Calculated properties

Within LAK on r²SCAN geometries, an O atom (bonded to 1 In, 1 Ga and 1 Zn; 2.51 Å from the defect) at interstitial H (charge -1; as H on metal; nearest metals Zn at 1.7 Å, Ga at 1.7 Å, Zn at 2.9 Å, Zn at 3.0 Å and In at 3.3 Å) in amorphous multicomponent oxide with In, Ga and Zn cations in a mole ratio of 1:1:2 (remark: such values missed their lab check; a learned potential made the glass; usually not the lowest form at this charge; includes a lasting rearrangement of the glass) is found to have an oxygen-17 quadrupolar coupling C_Q of 5.66 MHz.
An O atom (bonded to 1 In and 2 Ga; 3.17 Å from the defect) at an O vacancy (charge +2; the missing O was bonded to 1 In and 2 Ga; nearest metals Ga at 1.9 Å, In at 2.5 Å, Ga at 2.7 Å, In at 3.4 Å and Ga at 3.5 Å) in amorphous In-Ga oxide (In:Ga = 1:1) was studied in DFT (r2SCAN) (remark: such values missed their lab check; a learned potential made the glass; includes a lasting rearrangement of the glass), where its oxygen-17 quadrupolar coupling C_Q equals 4.80 MHz and its quadrupolar asymmetry parameter ηQ equals 0.68.
Within HSE06 on r²SCAN geometries, an O atom (bonded to 2 In and 2 Ga; to 2 In and 1 Ga without the defect; 1.76 Å from the defect) at interstitial H (charge -1; as a hydroxyl; nearest metals In at 2.5 Å, In at 2.6 Å, In at 2.6 Å, Ga at 2.9 Å and In at 3.0 Å) in amorphous In-Ga-Zn oxide (In:Ga:Zn = 1:2:1) (remark: such values missed their lab check; a learned potential made the glass; it may ionize in a larger cell; metals trap two of the electrons, and in HSE06 such forms are almost never as stable as charge +1; includes a lasting rearrangement of the glass; the sign means little, as η is near 1) is found to have an oxygen-17 quadrupolar coupling C_Q of -2.11 MHz.
An O atom (bonded to 1 In and 2 Zn; 3.89 Å from the defect) at interstitial H (charge -1; as H on metal; nearest metals Ga at 1.6 Å, Zn at 2.4 Å, Ga at 3.3 Å, Zn at 3.4 Å and Zn at 3.5 Å) in low-density non-crystalline InGaZnO4 (mass density 4.75 g/cm³) was studied in DFT (r2SCAN) (remark: such values missed their lab check; a learned potential made the glass; usually not the lowest form at this charge), where its oxygen-17 quadrupolar coupling C_Q equals 4.49 MHz and its quadrupolar asymmetry parameter ηQ equals 0.68.
Within DFT (r2SCAN), an O atom (bonded to 1 In, 1 Ga and 1 Zn; 2.74 Å from the defect) at an O vacancy (charge +2; the missing O was bonded to 1 In, 2 Ga and 1 Zn; nearest metals Ga at 1.9 Å, Ga at 2.2 Å, Zn at 2.3 Å, In at 2.7 Å and Ga at 3.0 Å) in amorphous multicomponent oxide with In, Ga and Zn cations in a mole ratio of 2:3:1 (remark: such values missed their lab check; a learned potential made the glass) is found to have an oxygen-17 quadrupolar coupling C_Q of 5.95 MHz and a quadrupolar asymmetry parameter ηQ of 0.42.
An O atom (bonded to 3 Ga; 2.56 Å from the defect) at an O vacancy holding two H (charge +2; as one H on metal and a hydroxyl; the missing O was bonded to 3 Ga; nearest metals Ga at 1.8 Å, Ga at 1.9 Å, Ga at 2.4 Å, Ga at 3.1 Å and Ga at 3.5 Å) in Ga2O3 in the amorphous phase was studied in LAK on r²SCAN geometries (remark: such values missed their lab check; a learned potential made the glass), where its oxygen-17 quadrupolar coupling C_Q equals 6.48 MHz.
An O atom (bonded to 4 In; 3.52 Å from the defect) at an O vacancy holding one H (charge +1; as H on metal; the missing O was bonded to 3 In; nearest metals In at 2.0 Å, In at 2.1 Å, In at 2.2 Å, In at 3.7 Å and In at 3.7 Å) in amorphous In-Ga mixed oxide with a molar In-to-Ga ratio of 3:1 was studied in DFT (r2SCAN) (remark: such values missed their lab check; a learned potential made the glass; the sign means little, as η is near 1), where its oxygen-17 quadrupolar coupling C_Q equals 2.59 MHz and its quadrupolar asymmetry parameter ηQ equals 0.92.
Within HSE06 on r²SCAN geometries, an O atom (bonded to 1 In and 3 Zn; 3.63 Å from the defect) at interstitial H (charge -1; as a hydroxyl; nearest metals Zn at 2.6 Å, In at 2.6 Å, Zn at 3.0 Å, In at 3.0 Å and In at 3.2 Å) in amorphous In-Ga-Zn oxide (In:Ga:Zn = 5:1:3) (remark: such values missed their lab check; a learned potential made the glass; it may ionize in a larger cell; metals trap two of the electrons, and in HSE06 such forms are almost never as stable as charge +1; includes a lasting rearrangement of the glass) is found to have an oxygen-17 quadrupolar coupling C_Q of -2.59 MHz.
An O atom (bonded to 1 Ga and 2 Zn; 2.49 Å from the defect) at interstitial H (charge -1; as H on metal; nearest metals Ga at 1.7 Å, Zn at 1.8 Å, Zn at 2.7 Å, Ga at 3.0 Å and Ga at 3.1 Å) in amorphous multicomponent oxide with In, Ga and Zn cations in a mole ratio of 2:2:1 was studied in DFT (r2SCAN) (remark: such values missed their lab check; a learned potential made the glass; usually not the lowest form at this charge), where its oxygen-17 quadrupolar coupling C_Q equals 4.30 MHz and its quadrupolar asymmetry parameter ηQ equals 0.58.
An O atom (bonded to 3 In and 1 Ga; 3.40 Å from the defect) at an O vacancy (charge +2; the missing O was bonded to 3 In; nearest metals In at 1.7 Å, In at 2.3 Å, In at 2.4 Å, In at 3.1 Å and In at 3.3 Å) in amorphous multicomponent oxide with In, Ga and Zn cations in a mole ratio of 10:1:1 was studied in DFT (r2SCAN) (remark: such values missed their lab check; a learned potential made the glass; includes a lasting rearrangement of the glass), where its oxygen-17 quadrupolar coupling C_Q equals -2.27 MHz and its quadrupolar asymmetry parameter ηQ equals 0.89.
An O atom (bonded to 4 Zn at 1.90 to 2.00 Å) in amorphous In-Zn oxide (In:Zn = 1:2) (defect-free, quenched sample 1) was studied in HSE06 on r²SCAN geometries (remark: such values missed their lab check; a learned potential made the glass), where its oxygen-17 quadrupolar coupling C_Q equals -1.82 MHz.
An O atom (bonded to 2 In, 1 Ga and 1 Zn at 1.88 to 2.28 Å) (the higher in coupling of 2 such) in amorphous In-Ga-Zn oxide (In:Ga:Zn = 3:1:1) (defect-free, quenched sample 2) was studied in HSE06 on r²SCAN geometries (remark: such values missed their lab check; a learned potential made the glass), where its oxygen-17 quadrupolar coupling C_Q equals 3.05 MHz.
An O atom (bonded to 3 Ga; 2.81 Å from the defect) at interstitial H (charge -1; as a hydroxyl; nearest metals Ga at 2.4 Å, Ga at 2.4 Å, Ga at 2.4 Å, Ga at 2.5 Å and Ga at 2.8 Å) in amorphous multicomponent oxide with In, Ga and Zn cations in a mole ratio of 1:4:1 was studied in HSE06 on r²SCAN geometries (remark: such values missed their lab check; a learned potential made the glass; it may ionize in a larger cell; metals trap two of the electrons, and in HSE06 such forms are almost never as stable as charge +1), where its oxygen-17 quadrupolar coupling C_Q equals 4.20 MHz.
An O atom (bonded to 1 In, 1 Ga and 1 Zn at 1.82 to 2.16 Å) in amorphous multicomponent oxide with In, Ga and Zn cations in a mole ratio of 1:3:2 (quenched, defect-free, sample ID 3) was studied in LAK on r²SCAN geometries (remark: such values missed their lab check; a learned potential made the glass), where its oxygen-17 quadrupolar coupling C_Q equals 4.54 MHz.
An O atom (bonded to 2 In and 1 Ga; to 2 In, 1 Ga and 1 Zn without the defect; 3.05 Å from the defect) at interstitial H (charge -1; as a hydroxyl; nearest metals Zn at 2.5 Å, In at 2.6 Å, Ga at 2.6 Å, Zn at 2.6 Å and Zn at 2.7 Å) in amorphous multicomponent oxide with In, Ga and Zn cations in a mole ratio of 2:1:2 was studied in HSE06 on r²SCAN geometries (remark: such values missed their lab check; a learned potential made the glass; it may ionize in a larger cell; metals trap two of the electrons, and in HSE06 such forms are almost never as stable as charge +1), where its oxygen-17 quadrupolar coupling C_Q equals 4.64 MHz.
An O atom (bonded to 1 In, 1 Ga and 1 Zn at 1.83 to 2.13 Å) in amorphous multicomponent oxide with In, Ga and Zn cations in a mole ratio of 1:3:6 (quenched, defect-free, sample ID 1) was studied in DFT (r2SCAN) (remark: such values missed their lab check; a learned potential made the glass), where its oxygen-17 quadrupolar coupling C_Q equals 5.91 MHz and its quadrupolar asymmetry parameter ηQ equals 0.88.